First-principles data

At the r2SCAN meta-GGA level, B at the Σ9 (114)[1-10] symmetric tilt grain boundary in fcc Rh (0.82 solute atoms per nm²) (remark: this method missed its lab check) shows a segregation energy from its most stable site in bulk Rh (negative if bound) (most stable site) of -0.62 eV. At the rev-vdW-DF2 level, solid Fe(C16H23Si)2 (C16H23Si has SMILES CC(C)(C)c1c[c-]([Si](C)(C)C)c2ccccc12) (molecular crystal, space group P21/c, 4 formula units per primitive cell, an ordered model of a disordered crystal) shows a density of 1.236 g/cm³ and a lattice constant along the unique axis of 9.786 Å. At the HSE06 hybrid DFT level, a C dopant on a N site neighboring a C dopant on a N site in 2H-aluminium nitride (charge +1, spin 1/2, about Cs symmetry, nucleus: Al with 3 N at 1.89 Å and 2 C at 1.94 to 2.30 Å, 1.94 Å from the atom with the most spin) (remark: this charge is never the stable one; the isotropic part lacks core polarization) shows an isotropic ²⁷Al hyperfine coupling a of -8.93 MHz and an axial ²⁷Al hyperfine coupling b (A∥ = a + 2b) of -0.60 MHz. At the HSE06 ΔSCF on r²SCAN+rVV10 geometries level, a Ga atom (in C2H6Ga; bonded to H and C, and to 2 O of the surface) of the adsorbed product of the step O-GaEt2* → O-GaHEt* + CH2=CH2 (earlier: GaEt3 binds at O-H and loses Et as C2H6) on OH-terminated α-cristobalite SiO2(101) bearing 4.9 single Si–OH groups per square nanometer (coverage 0.61 per nm²) (remark: its lab check passed, but had no case like this; its calibration, in a metal, may not carry over; the product may have lower forms) shows a core-level Ga 2p3/2 binding energy (from the vacuum level of the adsorbate-free surface, calibrated to one measured line) of 1123.27 eV. According to LAK on r²SCAN geometries, 4H-SiC (P63mc) with In on 0.781% of the C sites (3.8×10²⁰ cm⁻³) (periodic array of neutral dopants, site beside 4 Si (hexagonal), at the undoped r2SCAN lattice, site symmetry 3m, no spin-orbit coupling) (remark: not checked against measurements; another form is close in energy, and other methods may prefer it) has a calculated mean energy of the second-lowest minority-spin impurity band in the gap (above the valence band edge) of 1.79 eV, a calculated bottom of the second-lowest minority-spin impurity band in the gap (above the valence band edge) of 1.60 eV, a calculated top of the second-lowest minority-spin impurity band in the gap (above the valence band edge) of 2.00 eV, a filling of the second-lowest minority-spin impurity band in the gap of 50 %, a share on In of the second-lowest minority-spin impurity band in the gap of 32 % and a share on In's neighbors of the second-lowest minority-spin impurity band in the gap of 27 %. At the PBEsol ΔSCF on r²SCAN geometries level, a N dopant on a C site neighboring antisite Si on the C sublattice in 4H-carborundum (4H polytype, charge +1, on the C site with 4 Si at 1.89 Å and the C site with 4 Si at 1.88 to 1.90 Å, atom: C with 4 Si at 1.88 to 1.91 Å, 3.0 Å from the defect) (remark: such values missed their lab check) shows a core-level C 1s binding-energy shift (relative to the same site in the perfect crystal) of 0.55 eV and a core-level C 1s binding-energy shift (relative to the mean over C's sites in the perfect crystal) of 0.58 eV. According to binary-encounter-Bethe (BEB) theory on G0W0 levels//ωB97X-D3(BJ), gaseous Ga(allyl) (name: (allyl)gallium) (remark: this method missed its lab check) has a peak total electron-impact ionization cross section of 12.0 Å². At the r²SCAN+rVV10 level, a surface O atom (bonded to 3 Zr, and to Zr of the adsorbate; 0.4 Å below the adsorbate-free surface's top heavy atom) beside intact adsorbed Zr(NMe2)4 on clean m-ZrO2(-111) (coverage 0.75 per nm²) (remark: at best metastable, as a reacted form is lower) shows a shortest bond length O-Zr of 2.17 Å, a longest bond length O-Zr of 2.38 Å and a bond length O-Zr (to the adsorbate) of 2.39 Å. According to DD-r²SCAN, antisite In on the P sublattice in ZB indium(III) phosphide (net spin 2 μB at charge +2 and 3 μB at charge +1) (remark: the spin is unsure; such values missed their lab check) has an emission width at 0 K (electron capture at charge +2) of 0.20 eV. According to optB88-vdW//rev-vdW-DF2, the reaction Ta(CH3)3Cl* → Ta(CH3)2Cl* + CH3* on Al-terminated Al3Ta(110) precovered with 2.9 C2H5 per nm² (1.4 nm² cell) (remark: the same calculation in rev-vdW-DF2 missed its lab check on clean surfaces' barriers; the saddle has no imaginary mode on a rigid slab) has an activation barrier from the adsorbed reactant of 0.92 eV and a reverse activation barrier from the separately adsorbed products of 0.89 eV. According to ωB97M-V/SMD//B3LYP-D4, the aqueous cleavage of the Si-O bond of Si(OH)3-OGa(OH)2(H2O) (a cluster model of a silicate of Ga) by water (helped by H3PO4) (3 further explicit waters, etchant at 1 mol/L, associative path) (remark: this method missed its lab check; B3LYP-D4 and ωB97M-V disagree, so the saddle may be misplaced; the metal has fewer neighbors than in many solids, so may react far more easily than its film; the metal may hold too few waters; forms with a further bridge, which can be much lower, were left out) has a continuum solvation part of the Gibbs energy barrier at 25 °C of -38.0 kJ/mol, a zero-point part of the Gibbs energy barrier at 25 °C of 1.0 kJ/mol, a thermal enthalpy part of the Gibbs energy barrier at 25 °C of -4.3 kJ/mol and an entropic (-TΔS) part of the Gibbs energy barrier at 25 °C of 10.5 kJ/mol. At the HSE06 hybrid DFT level, a Nb dopant on an Al site in α-aluminium oxide (charge -1, spin 3/2, about C3 symmetry, nucleus: Al with 6 O at 1.84 to 2.01 Å, 3.52 Å from the atom with the most spin, mean of 3 alike) (remark: the isotropic part lacks core polarization) shows an isotropic ²⁷Al hyperfine coupling a of 7.25 MHz and an axial ²⁷Al hyperfine coupling b (A∥ = a + 2b) of 0.67 MHz. According to HSE06 hybrid DFT, the Cr interstitial in B-niobia (space group C2/c) has a distance from the Cr atom to its nearest neighbour, O (charge 0) of 1.96 Å. According to r2SCAN meta-GGA, an O atom (bonded to 4 In; 2.36 Å from the defect) at an O vacancy (charge 0; the missing O was bonded to 3 In; nearest metals In at 1.7 Å, In at 2.0 Å, In at 2.2 Å, In at 3.2 Å and In at 3.3 Å) in amorphous In-Ga oxide (In:Ga = 2:1) (remark: such values missed their lab check; a learned potential made the glass) has a quadrupole coupling C_Q of ¹⁷O of -1.65 MHz and a field-gradient asymmetry η of 0.86. At the RPBE//rev-vdW-DF2 level, the reaction MoO2Cl2* → MoO2Cl* + Cl* on Si-terminated tetragonal MoSi2(112) precovered with 6.5 CH3 per nm² (1.24 nm² cell) (remark: the surface itself rearranges; the layer rearranges into a higher form than its reference, and a lower one may exist; it may split as it lands; the layer has a lower arrangement that the search missed; may include a further rebuilding of the surface) shows an activation barrier from the adsorbed reactant of 0.13 eV. At the r²SCAN+rVV10 level, one Xe atom in amorphous SiBCN containing 8 atomic percent hydrogen (modeled as Si28B24N54C8H10) (at one cell's lowest site, centred 3.09 Å from the nearest atom of the undisturbed glass, closest contact Xe to H 3.10 Å, at rest) (remark: the glass is a bond-switching model) shows a Bader charge of Xe of 0.01 e, a largest displacement of an atom of the glass of 0.02 Å and a strain energy of the glass of 0.00 eV.